Simulation summary

With r2SCAN+rVV10, we obtain for HfSiP (space group P4/nmm, no. 129) a net magnetic moment μ of 0.00 μ_B/atom.
Calculations on La2MgGeO6 (space group R-3) with HSE06 yield a calculated electronic band gap of 5.97 eV.
With the study of a defect (r2SCAN+rVV10, against HSE06's band edges, with one trapped carrier's self-interaction removed), we obtain for a Cu-for-Zn substitution (Cu_{Zn}) in CdZn₄Te₄Se (space group Imm2, no. 44) a ΔH_f of the defect at E_F = E_VBM + E_g/2 in its most favorable growth limit of -0.03 eV and a ΔH_f of the defect at E_F = E_VBM + E_g/2 on its energetically preferred site, in its most favorable growth limit of -0.03 eV.
With r2SCAN+rVV10, we obtain for the In₃Te₂Se₂ (101) surface (space group C2/m, no. 12) a surface energy of 0.38 J m-2.